Simulation summary

formula & space group & system & theory & computed energy gap [eV] \\
\hline
NaC$_{9}$H$_{7}$O$_{7}$ & P-1, #2 & uniaxially strained by -1% along [001] & TASK & 3.93 \\
KAgHgS2 & C2/m & -3% biaxial strain in the (010) plane & hybrid DFT (HSE06) & 1.24 \\